Simulation summary

DD-PBE0 on HSE06 geometries predicts that interstitial Ti in wurtzite GaN in P63mc (charge +3, spin 1/2, about Cs symmetry, nucleus: Ga with 4 N at 1.84 to 2.04 Å and 1 Ti at 2.51 Å, 2.51 Å from the atom with the most spin, mean of 2 alike) has a quadrupole coupling eQVzz/h of ⁶⁹Ga of -50.9 MHz and a net spin on the atom (in its Voronoi cell) of 0.006 electrons.
DD-r²SCAN gives interstitial Na in α-quartz SiO2 in P3221 (net spin 1 μB at charge 0 and 0 μB at charge -1, in a metastable form at charge 0) (remark: one charge is never the lowest (negative U); such values missed their lab check) a vertical emission energy if radiative (electron capture at charge 0) of 0.71 eV, a vertical photoionization energy (electron release from charge -1) of 6.19 eV, a vertical emission energy if radiative (hole capture at charge -1) of 4.39 eV and a vertical photoionization energy (hole release from charge 0) of 9.87 eV.
scalar-relativistic MP2 predicts that a neutral Tc atom interacting with a neutral Rh atom in vacuum (lowest electronic state found, classical scattering by the repulsive part of the potential, by centre-of-mass energy) (remark: not checked against measurements; less sure, as one determinant describes the pair poorly; far from CCSD(T), as second order isn't enough) has a momentum-transfer cross section (at 300 eV) of 3.01 Å², a momentum-transfer cross section (at 1000 eV) of 1.79 Å² and a momentum-transfer cross section (at 3000 eV) of 0.969 Å².
HSE06 on r²SCAN+rVV10 geometries gives the 180-degree domain wall lying in (100) in ferroelectric Pca21 ZrO2 (with the tetragonal pattern reversed and the polar layers in register, strained across the polar axis by 0% along a and -3% along b) (remark: not checked against measurements) a wall energy of 197.6 mJ/m² and a barrier for the whole wall to move one step (with oxygen crossing the cation plane) of 36.6 mJ/m².
rev-vdW-DF2//r²SCAN+rVV10 predicts that the removal of one surface atom as ZnF2(g) on initially bare wurtzite ZnO(10-10), after adsorbing 6.0 HF per nm² (1.34 nm² cell) (remark: not checked against measurements; a rebuilt layer, which a real surface needn't reach; an upper bound) has a removal energy (at the easiest site found, with any ligands taken from the surface) of 3.10 eV.
r²SCAN on r²SCAN+rVV10 geometries predicts that a surface In atom (bonded to 4 P; 1.6 Å below the surface's top heavy atom; one of 8 alike) of InP(100)-(2×2), ending in P dimers with one H each has a Bader charge of In (ground state) of 0.89 e and a Bader charge of In (with the core hole, counting its charge) of 1.00 e.
transition-state theory on r²SCAN+rVV10 gives the reaction AlMe2(OiPr) → AlMe2* + OiPr* (AlMe2(OiPr) = isopropoxodimethylaluminium) on bare Cu(111) (0.88 nm² cell, gas at 10 Pa) (remark: this method missed its lab check on sticking probabilities; the product can fall back, so it assumes a further step that takes 1 s; with estimated vibrations) a log10 of the net rate per site in s⁻¹, ignoring competing reactions (150 °C) of -7.5, a log10 of the net rate per site in s⁻¹, ignoring competing reactions (250 °C) of -6.2, a log10 of the net rate per site in s⁻¹, ignoring competing reactions (350 °C) of -7.0 and a log10 of the net rate per site in s⁻¹, ignoring competing reactions (450 °C) of -8.0.
r²SCAN+rVV10 gives α-PbO2-type TiO2 with 4 In for Ti and 4 Sb for Ti in 8 formula units (lowest arrangement found, stress-free, space group P2/c) (remark: not checked against measurements; the α-PbO2-type cell's phonons weren't tested) a mean bond length of In of 2.155 Å, an effective coordination number of In of 6, a mean bond length of Sb of 1.991 Å and an effective coordination number of Sb of 5.9.
transition-state theory on rev-vdW-DF2//r²SCAN+rVV10 gives trichloro(cyclopentadienyl)hafnium adsorbed on a full inhibitor layer of acetylacetone (enol) (bound by Hacac + NH2* → C5H7O2* + NH3; 3.4 per nm²), less one molecule per cell, on a-Si3N4 with an areal density of 4.3 per nm² for NH2 and 4.3 per nm² for NH (1.16 nm² cell, gas at 10 Pa) (remark: not checked against measurements; one patch of a glass that a learned potential made; the slab has a lower form; with estimated vibrations) a log10 of the equilibrium fractional coverage by the intact molecule, ignoring reactions (250 °C) of -8.0.
HSE06 predicts that ZnPtSc in Cmcm (r2SCAN structure, axes a < c < b) has a product ρλ of resistivity and mean free path (constant mean free path, along a) of 9.64 ×10⁻¹⁶ Ω m², a product ρλ of resistivity and mean free path (constant mean free path, along b) of 18.1 ×10⁻¹⁶ Ω m², a product ρλ of resistivity and mean free path (constant mean free path, along c) of 14.7 ×10⁻¹⁶ Ω m² and a product ρλ of resistivity and mean free path (constant mean free path, from the conductivity's mean over directions) of 13.2 ×10⁻¹⁶ Ω m².
r2SCAN predicts that the F-43m InP host with selenium incorporated at 1.56% of the phosphorus lattice positions (3.1×10²⁰ cm⁻³) (periodic array of neutral dopants, at the undoped r2SCAN+rVV10 lattice, no spin-orbit coupling) (remark: not checked against measurements) has a Fermi level above the conduction band edge (undoped host with as many electrons in rigid bands) of 0.819 eV and a density of states at the Fermi level (undoped host with as many electrons in rigid bands) of 2.4e+21 per eV per cm³.
r²SCAN+rVV10 gives a free-standing (-111) film of 5 cation layers cut from monoclinic (P21/c) HfO2 (with 6 H2O taken up on each face per 44 Å² cell) (remark: the same calculation in HSE06 missed its lab check; some molecules are loosely bound and turn easily; sensitive to the arrangement of H; the k-mesh can miss a band edge) an ionisation energy (from the bulk band edge, mean of both faces) of 5.73 eV.
scalar-relativistic Hartree-Fock gives a neutral Li atom interacting with a neutral Y atom in vacuum (lowest electronic state found, classical scattering by the repulsive part of the potential, by centre-of-mass energy) (remark: not checked against measurements) a momentum-transfer cross section (at 100 eV) of 2.14 Å², a momentum-transfer cross section (at 300 eV) of 1.05 Å², a momentum-transfer cross section (at 1000 eV) of 0.431 Å² and a momentum-transfer cross section (at 3000 eV) of 0.156 Å².
HSE06 predicts that H_i at the SiO2/GaN interface for both polarities of GaN (0.1 Å into the amorphous SiO2 from interface 2, the N face, (000-1), of GaN against SiO2, bonded to 1 N at charge +1, bonded to 1 Si at charge -1) (remark: one site in one model; the H stays a proton, with its electrons on the stack's own atoms; this method missed its lab check) has an effective correlation energy U (charge 0) of -1.29 eV.
r²SCAN+rVV10 predicts that the etch step (*Si)GeHCl2 → *SiH + GeCl2(g) (GeCl2 leaving) on H/Si(111) at a coverage of one H on every top-layer Si atom (1.15 nm² cell) (remark: its k-points omit Γ, so the gap may be too wide) has a theoretical gap of the thin slab with its surface states (before the step) of 1.43 eV, a theoretical gap of the thin slab with its surface states (at the transition state) of 1.40 eV and a theoretical gap of the thin slab with its surface states (after the step, with any gaseous product gone) of 1.43 eV.
r2SCAN gives polar orthorhombic (Pca21) ZrO2 with Te on 12.5% of the cation sites (stress-free, one quasi-random Zr28Te4O64 cell, uniform polarization reversal with oxygen crossing the cation planes, through Pbcm) (remark: not checked against measurements) a switching barrier of 160.6 meV per formula unit, an energy of the reversed state relative to the start, with the dopants left in place of -1.4 meV per formula unit and a spontaneous polarization (half the charge switched along c) of 75.2 μC/cm².
LAK on r²SCAN geometries gives an O atom (bonded to 1 In, 1 Ga and 2 Zn; 2.98 Å from the defect) at an O vacancy holding two H (charge 0; as two H on metals; the missing O was bonded to 1 Ga and 2 Zn; nearest metals Ga at 1.8 Å, Zn at 2.0 Å, Zn at 2.8 Å, In at 2.9 Å and Ga at 3.7 Å) in a-InGaZnO4 at a low density of 4.75 g/cm³ (remark: such values missed their lab check; a learned potential made the glass) a quadrupole coupling C_Q of ¹⁷O of 1.28 MHz.
DD-r²SCAN gives Ru on Al's site in α-Al2O3 in R-3c (net spin 0 μB at charge -1 and 1 μB at charge -2) (remark: one charge is never the lowest (negative U); such values missed their lab check) an emission width at 0 K (hole capture at charge -2) of 0.82 eV.
LC-ωPBE-D3(BJ)/SMD//B3LYP-D4 gives the aqueous cleavage of the Ti-N bond of Ti(OH)3-NH2 (a cluster model of the oxidised surface of a nitride of Ti) by HF2⁻ (3 further explicit waters, etchant at 1 mol/L, a path on which the metal first binds the new group) (remark: this method missed its lab check; includes the metal's uptake of water; the metal may hold too few waters) a Gibbs energy of the reactant complex relative to the separated reactants (25 °C) of 5.9 kJ/mol, a Gibbs energy of the first transition state relative to the separated reactants (Ti-F forms, 25 °C) of 12.4 kJ/mol, a Gibbs energy of the first intermediate relative to the separated reactants (with the bond whole and a new group other than water on the metal, 25 °C) of -30.5 kJ/mol, a Gibbs energy of the second transition state relative to the separated reactants (Ti-F forms, 25 °C) of -11.5 kJ/mol, a Gibbs energy of the second intermediate relative to the separated reactants (with the bond whole and a new group other than water on the metal, 25 °C) of -56.0 kJ/mol and a Gibbs energy of the third transition state relative to the separated reactants (Ti-N breaks, 25 °C) of -29.2 kJ/mol.
transition-state theory on optB88-vdW//r²SCAN+rVV10 (no better than guessing on published processes) predicts that the initial uptake of Mo(CO)6 after the inhibitor butanal (100 Pa; a layer with a one-molecule gap in each cell wherever it stays) on bare W(110) versus amorphous Si3N4 with 4.3 NH2 and 4.3 NH per nm² (precursor at 10 Pa) (remark: r2SCAN+rVV10 missed its lab check on sticking probabilities; first steps on ideal surfaces, not a film's selectivity; one patch of a glass that a learned potential made; the slab has a lower form; this approach missed its lab check on selectivity; uptake on W(110) may be too high) has a log10 of the uptake rate on W(110) over that on Si3N4 (150 °C) of 10.4, a log10 of the uptake rate on W(110) over that on Si3N4 (250 °C) of 9.2 and a log10 of the uptake rate on W(110) over that on Si3N4 (350 °C) of 8.4.
r²SCAN+rVV10//rev-vdW-DF2 predicts that the reaction Ti(CH3CH(CH3)O)4(NH3)* → Ti(CH3CH(CH3)O)4(NH2)* + H* on N/Ti-terminated TiN(100) (remark: the same calculation in rev-vdW-DF2 missed its lab check; the barrier may be too low, as DFT didn't follow the whole path) has an activation barrier from the adsorbed reactant of 2.48 eV.
scalar-relativistic MP2 gives a neutral C atom interacting with a neutral K atom in vacuum (lowest electronic state found, head-on collision, by centre-of-mass energy) (remark: not checked against measurements) a distance of closest approach (at 1000 eV) of 0.3175 Å and a distance of closest approach (at 3000 eV) of 0.1883 Å.
r2SCAN predicts that a substitutional nitrogen impurity (N_O) in amorphous In-Ga-Zn-O of composition In:Ga:Zn = 10:1:1 (charge +1, as N bonded to an O, with O bonded to In at 2.08 Å, In at 2.59 Å, and N bonded to In at 2.09 Å, In at 2.11 Å, In at 2.28 Å) (remark: a learned potential made the glass) has a O-N bond length of 1.459 Å, a highest harmonic wavenumber of the defect's atoms, with the host held of 849 cm-1, a Bader charge of that O of -0.85 e and a Bader charge of that N of -0.80 e.
LAK + Landauer transport predicts that Sc segregated to the Σ11 (113)[1-10] symmetric tilt GB in face-centred cubic Rh (substituting for Rh, 2.78 solute atoms per nm²) (remark: the same calculation in r2SCAN missed its lab check on pure metals' clean boundaries; may not be converged) has a specific resistance added to the clean boundary's of 0.168 fΩ m², a specific resistance of 0.354 fΩ m², a mean electron reflection probability of 45.8 % and a Landauer conductance per area of 1.294 ×10¹⁵ S/m².